DFT results

According to transition-state theory with Eckart tunneling on CCSD(T)//ωB97X-D3(BJ), the gas-phase oxidative addition Rh(C2H4)Cp + H2 → RhH2(C2H4)Cp (remark: the same calculation in ωB97M-V missed its lab check on rates; in ωB97M-V at 300 °C it's limited by collisions, so only an upper bound; overstated, as the saddle lies below the reactants; may be far slower at low pressure; its basis overbinds saddles with such heavy atoms, so the barrier is probably too low) has a log10 of the bimolecular rate constant in cm³/(molecule·s) at 100 °C (high-pressure limit) of -8.8, a log10 of the bimolecular rate constant in cm³/(molecule·s) at 200 °C (high-pressure limit) of -8.8, a log10 of the bimolecular rate constant in cm³/(molecule·s) at 300 °C (high-pressure limit) of -8.7 and a log10 of the bimolecular rate constant in cm³/(molecule·s) at 400 °C (high-pressure limit) of -8.7. At the transition-state theory on r2SCAN on r2SCAN+rVV10 geometries level, one H2 molecule in densified vitreous SiO$_{2}$ (remark: not checked against measurements; the glass is a bond-switching model; uncertain by an order of magnitude or more; a real film may be far more permeable) shows a dilute-gas permeability at 25 °C (log10 of the value in mol/(m s Pa), median of 5 cells) of -28.8, a dilute-gas permeability at 200 °C (log10 of the value in mol/(m s Pa), median of 5 cells) of -23.0, a dilute-gas permeability at 400 °C (log10 of the value in mol/(m s Pa), median of 5 cells) of -20.0 and a dilute-gas permeability at 900 °C (log10 of the value in mol/(m s Pa), median of 5 cells) of -17.0. According to HISS, a native C interstitial in 4H-silicon carbide [P6$_{3}$mc] (total magnetization (μB): 2 for q = 0, 1 for q = -1, metastable minimum for q = -1) (remark: the spin is unsure; such barriers missed their lab check, and real ones can be far lower) has a classical electron-capture energy barrier from the crossing of the configuration-coordinate curves, initial charge 0 of 0.00 eV and a ΔE$_{b}$ for e⁻ capture (Marcus), initial charge state 0 of 0.00 eV. At the r²SCAN level, a Ga atom (bonded to 4 O; 3.61 Å from the defect) at interstitial H (charge +1; as a hydroxyl; nearest metals In at 2.6 Å, Ga at 2.6 Å, In at 2.7 Å, Ga at 2.7 Å and Ga at 3.0 Å) in amorphous 2:2:1 indium-gallium-zinc oxide (remark: not checked against measurements; a learned potential made the glass; without the cell's charged background, about 0.2 eV higher per unit of positive charge; with the core hole its sign may differ) shows an initial-state Ga 1s core-level binding energy shift relative to the Ga average in the defect-free film of 0.18 eV and a ΔE$_{B}$(Ga 1s, initial state) with respect to the same site in the defect-free cell of 0.05 eV. According to rev-vdW-DF2, Al(C$_{2}$H$_{5}$)I$_{2}$/Al$_{3}$Sc(111) with mixed Al/Sc termination (remark: this method missed its lab check on binding energies; some starts fell apart, so it may be short-lived) has a harmonic free energy of adsorption at 10 Pa and 200 °C of -0.96 eV, a harmonic free energy of adsorption at 10 Pa and 300 °C of -0.68 eV and a harmonic free energy of adsorption at 10 Pa and 400 °C of -0.41 eV. At the r2SCAN-D4//ωB97X-D3(BJ) level, gaseous TaOBr (name: bromooxotantalum) (remark: not checked against measurements; a ground state's spin is unsure) shows a first vertical ionization energy of 8.09 eV, an adiabatic IE of 7.83 eV, an E(neutral) − E(anion) with both at the neutral equilibrium geometry of 1.68 eV and an EA (adiabatic) of 1.77 eV. According to HSE06 on r2SCAN geometries, a Ga atom (bonded to 4 O; 2.50 Å from the defect) at an O vacancy (charge +2; the missing O was bonded to 1 Ga and 2 Zn; nearest metals Zn at 2.2 Å, Ga at 2.5 Å, Zn at 2.8 Å, Ga at 3.1 Å and Ga at 3.5 Å) in amorphous InGaZnO$_{4}$ (remark: such values missed their lab check; a learned potential made the glass) has a C_Q(⁷¹Ga) of 23.5 MHz. At the transition-state theory on rev-vdW-DF2//r2SCAN+rVV10 level, the reaction SiMe2(NMe2)2 → SiMe2(NMe2)* + NMe2* (SiMe2(NMe2)2 = bis(dimethylamino)dimethylsilane) on pristine Cu(111) (in-plane cell area 0.88 nm², pressure of the gas 10 Pa) (remark: this method missed its lab check on sticking probabilities; a lower path may exist; crowded by its periodic images; with estimated vibrations) shows a log10 of the rate constant from the adsorbed state in s⁻¹ at 250 °C of -1.0. According to r2SCAN+rVV10, a free-standing (110) film of 8 cation layers cut from monoclinic (P21/c) HfO2 (with 3 HF taken up on each face per 38 Å² cell) (remark: not checked against measurements; sensitive to the arrangement of H) has a magnitude of the vacuum-level offset between the two faces of 0.00 eV and an IP − IP_bare (each from the bulk valence band edge and averaged over both faces) of 1.83 eV. At the rev-vdW-DF2 level, the reaction RuCl2(CO)2* → RuCl2(CO)* + CO* on Ru(0001) precovered with 5.9 Cl per nm² (1.02 nm² cell) (remark: this method missed its lab check on clean surfaces' barriers; the barrier may be too high, as the path starts above the reactants' lowest state; the saddle has no imaginary mode on a rigid slab; the barrier may be too low, as DFT didn't follow the whole path; an earlier saddle may be higher) shows a forward activation barrier from the adsorbed reactant of 1.09 eV and a change in transition-state energy from the clean surface, with both energies relative to the gas of 3.02 eV. At the rev-vdW-DF2 level, the surface reaction CH$_{3}$NC(CH$_{3}$)NCH$_{2}$_ads → CH$_{3}$NC(CH$_{3}$)NCH_ads + H_ads on NiAl(110), Al/Ni termination shows a TS C···H distance (bond cleavage) of 1.77 Å, a ν$_{imag}$ of the transition state (magnitude, slab frozen) of 695 cm^-1, a q$_{Bader}$(ads) at the TS of -1.65 e and a ΔE$_{ZPE}$‡ for the forward reaction of -0.16 eV. At the r2SCAN+rVV10 level, the etch step *Ti + *OH + HF(g) + HF(g) → *Ti-F + HF(g) + H2O(g) (HF turning OH into H2O, with a second HF as the proton's relay) on hydroxylated anatase TiO2(001), with 4.7 terminal OH per nm² (1.28 nm² cell) shows a ZPE correction to E$_{a}$ (from the adsorbed state) of -0.05 eV, a zero-point correction to the apparent activation barrier, measured from the separated reactants of 0.09 eV and a zero-point correction to the co-adsorption energy of both molecules before reaction of 0.14 eV. According to r2SCAN+rVV10, one He atom in a-Al$_{2}$SiO$_{5}$ (TS at one cell's bottleneck, 3 Al/2 Si/5 O ring, center 1.78 Å from nearest undisplaced glass atom, min. contact He–O 2.06 Å) (remark: a learned potential made the glass) has a He Bader charge of -0.04 e, a maximum host-atom displacement of 0.31 Å and a ΔE$_{strain}$ of the amorphous host of 0.25 eV. At the r2SCAN+rVV10 level, layered hexagonal (held flat) AlN with Mg on 8.33% of the cation sites and Ti on 8.33% of the cation sites (clamped to the wurtzite phase's (0001) plane at 0% biaxial strain, one quasi-random Al40Mg4Ti4N48 cell) shows an Al effective coordination number of 3.6, an average bond length of Al of 1.836 Å, a Mg effective coordination number of 4.0, an average bond length of Mg of 1.966 Å, a Ti effective coordination number of 4.0 and an average bond length of Ti of 1.899 Å. According to PBE0-D3(BJ)//ωB97X-D3(BJ), gaseous YCl3(PH3) (name: trichloro(phosphine)yttrium) (remark: not checked against measurements) has a first vertical ionization energy of 10.43 eV, an adiabatic IE of 9.49 eV, an E(neutral) − E(anion) with both at the neutral equilibrium geometry of 0.41 eV, an EA (adiabatic) of 1.01 eV and a VDE of the anion of 1.44 eV. At the rev-vdW-DF2 level, the surface reaction Al(CH$_{3}$)$_{2}$ClF_ads → Al(CH$_{3}$)$_{2}$F_ads + Cl_ads on IrAl(110), Al/Ir termination (remark: this method puts whole depositions too far uphill) shows a ΔE$_{rxn}$ (species adsorbed separately) of -0.39 eV. According to PBEsol + Landauer transport, the Ir/Ir via interface, fcc (001) on both sides, with 6.8 N atoms/nm² at the interface (layers listed bottom to top, close-packed directions aligned) (remark: the same calculation in r2SCAN missed its lab check on sharp joins of pure metals; an idealized interface) has a resistance-area product of 0.527 fΩ m², an average probability of electron reflection of 51.8 % and a Landauer–Büttiker conductance per unit area of 0.9826 ×10¹⁵ S/m². At the binary-encounter-Bethe (BEB) theory on Hartree-Fock orbitals with an ωB97M-V threshold level, gaseous VCl4 (name: vanadium tetrachloride) (remark: not checked against measurements; its ionization threshold is unsure; Hartree-Fock's electronic state may differ from DFT's) shows a total electron-impact ionization cross section Q$_{ion}$(10 eV) of 0.0899 Å², a total electron-impact ionization cross section Q$_{ion}$(12 eV) of 0.764 Å², a total electron-impact ionization cross section Q$_{ion}$(15 eV) of 2.09 Å², a total electron-impact ionization cross section Q$_{ion}$(20 eV) of 5.93 Å², a total electron-impact ionization cross section Q$_{ion}$(30 eV) of 10.8 Å² and a total electron-impact ionization cross section Q$_{ion}$(50 eV) of 14.7 Å². According to scalar-relativistic LDA, the hydrogen–fluorine neutral-atom pair in isolation (collision: head-on, energy: CM frame, electronic state: lowest found) (remark: not checked against measurements) has a distance of closest approach at 1 eV of 0.599 Å, a distance of closest approach at 3 eV of 0.574 Å, a distance of closest approach at 10 eV of 0.515 Å, a distance of closest approach at 30 eV of 0.4216 Å, a distance of closest approach at 100 eV of 0.2938 Å and a distance of closest approach at 300 eV of 0.1782 Å. At the r2SCAN + a Boltzmann size-effect model level, Heusler LiAg$_{2}$In [Fm$\bar{3}$m] ((001)-oriented single crystal, current direction [110], completely diffuse boundary scattering at the surfaces) (remark: not checked against measurements; its bulk resistivity comes from a calculation that missed its lab check) shows a line resistivity at 295 K (5 nm CD, aspect ratio 1) of 27.3 uOhm cm, a line resistivity at 295 K (10 nm CD, aspect ratio 1) of 17.1 uOhm cm and a line resistivity at 295 K (20 nm CD, aspect ratio 1) of 11.9 uOhm cm. At the r2SCAN+rVV10 level, one Ar atom in a-Al$_{2}$O$_{3}$ (at rest in the lowest-energy site of one cell, centered 2.37 Å from the nearest atom of the pristine glass, shortest contact Ar–Al 2.71 Å) (remark: a learned potential made the glass) shows a maximum guest harmonic frequency in the frozen-host approximation of 200 cm^-1, a 2nd highest harmonic eigenfrequency of the guest with the glass immobilised of 180 cm^-1 and a 3rd highest harmonic frequency of the guest (host atoms fixed) of 130 cm^-1. At the PBEsol level, ytterbium-doped Hf$_{0.5}$Zr$_{0.5}$O$_{2}$, antipolar orthorhombic phase (Pbca), 12.5% of cation sites doped, 3.12% of oxygen sites vacant as compensation (fully relaxed, single Hf$_{14}$Zr$_{14}$Yb$_{4}$O$_{62}$ SQS) (remark: not checked against measurements) shows a short lattice constant of the pseudocubic cell of 5.047 Å, an intermediate pseudocubic lattice parameter of 5.109 Å and a maximum pseudocubic lattice parameter of 5.242 Å. At the LAK on r2SCAN geometries level, a Ga atom (bonded to 5 O; 3.27 Å from the defect) at an O vacancy (charge +2; the missing O was bonded to 2 Ga and 1 Zn; nearest metals Zn at 2.1 Å, Ga at 2.7 Å, Ga at 2.9 Å, Ga at 3.3 Å and Ga at 3.3 Å) in amorphous In-Ga-Zn oxide (In:Ga:Zn = 1:2:1) (remark: such values missed their lab check; a learned potential made the glass; includes a lasting rearrangement of the glass) shows a C_Q(⁷¹Ga) of 11.0 MHz. At the RPBE//rev-vdW-DF2 level, SiI(ads) + H(ads) → HI(ads) + Si(ads) on Si-terminated NbSi$_{2}$(10$\bar{1}$2) (remark: not checked against measurements; a pose with a barely broken bond is lower) shows a ΔE$_{rxn}$ (species adsorbed separately) of 1.48 eV. At the r2SCAN-D4//ωB97X-D3(BJ) level, the gas-phase dissociative ionization e⁻ + SiMeBr → SiMe⁺ + Br + 2 e⁻ (remark: not checked against measurements) shows a reaction threshold energy from thermochemistry at 0 K of 11.03 eV. According to PBEsol ΔSCF on r2SCAN geometries, an O atom (bonded to 2 Al at 1.76 to 1.79 Å and 1 Ti at 2.18 Å; 2.1 Å into the amorphous Al2O3 from the electrode's outer plane) in a stack of TiN(001)/a-Al$_{2}$O$_{3}$/TiN(001) stack (remark: atoms' shifts narrowly missed their lab check; one small model of the interface; the stack has a lower, rebuilt form; the oxide's binding energies are probably too high) has an O 1s BE (vs. E$_{F}$, calibrated to one measured line) of 531.14 eV. According to r2SCAN+rVV10, one NH3 molecule in BPSG (Si$_{28}$B$_{6}$P$_{4}$O$_{75}$ model, Si:B:P = 14:3:2) (at rest in the lowest-energy site of one cell, centered 2.27 Å from the nearest atom of the pristine glass, shortest contact N–B 1.67 Å) (remark: the glass is a bond-switching model) has a maximum guest harmonic frequency in the frozen-host approximation of 3510 cm^-1, a 2nd highest harmonic eigenfrequency of the guest with the glass immobilised of 3470 cm^-1, a 3rd highest harmonic frequency of the guest (host atoms fixed) of 3390 cm^-1, an ω$_{harm}$ of the guest (4th highest mode, fixed host) of 1640 cm^-1, an ω$_{harm}$ of the guest (5th highest mode, fixed host) of 1620 cm^-1 and an ω$_{harm}$ of the guest (6th highest mode, fixed host) of 1350 cm^-1. At the PBEsol level, tetragonal (P42/nmc) Hf0.5Zr0.5O2 (clamped to the polar phase's (011) plane at -3% biaxial strain, in its own lowest orientation, one quasi-random Hf16Zr16O64 cell) (remark: not checked against measurements; the tetragonal cell is distorted, and is tetragonal only on average) shows an average high-frequency dielectric constant ε$_{∞}$ of 5.06. At the r²SCAN level, a Ga atom (with a share of the trapped electrons; neighbours O at 1.92, 1.94 and 1.96 Å; nearest metal In at 2.74 Å; 1.7 Å from the defect) at an O vacancy holding one H (charge -1; as H on metal; the missing O was bonded to 1 In and 2 Ga; nearest metals Ga at 1.7 Å, In at 1.8 Å, Ga at 2.3 Å, Ga at 3.2 Å and Ga at 3.3 Å) in amorphous 1:4:1 indium-gallium-zinc oxide (remark: a learned potential made the glass; metals trap two of the electrons, and in HSE06 such forms are almost never as stable as charge +1) shows a Δn$_{s}$ in the atomic sphere relative to the same atom without the defect of 0.15. At the r2SCAN ΔSCF level, the In–Se complex (In$_\text{Si}$–Se$_\text{Si}$) in silicon (charge +1, atom: In with 3 Si at 2.50 Å and 1 Se at 2.77 Å, part of the defect) (remark: such values missed their lab check, which had only other elements; one k-point can split like atoms by about 0.3 eV) shows an In 3d BE shift referenced to the indium-on-silicon defect with charge -1 of 1.24 eV, an In 3d BE shift due to initial-state effects, relative to the In-on-Si defect at q = -1 of 1.09 eV and a final-state relaxation contribution to the In 3d BE shift (reference: In on the Si sublattice at charge -1) of 0.15 eV. At the CCSD(T)//ωB97X-D3(BJ) level, the gas-phase dissociative ionization e⁻ + AuMe → Au + CH3⁺ + 2 e⁻ (remark: not checked against measurements) shows a reaction threshold energy from thermochemistry at 0 K of 12.48 eV. At the PBEsol level, (Mg, W)-codoped w-AlN with Mg on 12.5% and W on 4.17% of cation sites (cell and ions relaxed to zero stress, one Al$_{40}$Mg$_{6}$W$_{2}$N$_{48}$ SQS cell, single ferroelectric domain) (remark: not checked against measurements) shows a stress-form piezoelectric constant (e33) of 1.95 C m⁻², a stress-form piezoelectric constant (e31) of -0.64 C m⁻², a stress-form piezoelectric constant (e15) of -0.30 C m⁻² and an effective piezoelectric stress coefficient e$_{31}$,f of a clamped film of -1.43 C m⁻².